Simulation summary

1. ordered Cd0.5Zn0.5S (space group No. 186), (10-10) surface, 10.4 Å film: DFT (PBE) theoretical energy gap 1.23 eV
2. RuCoAl2 (space group No. 166): DFT (PBEsol) E_form -0.63 eV atom⁻¹
3. CaCd2C3N6 (space group No. 12), (0 1 0) surface, 16.0 Å film: SCAN IP 5.43 eV
4. LaYO3 (space group No. 12), (0 0 1) surface, 5.7 Å film: DFT (LDA) electron affinity χ 1.89 eV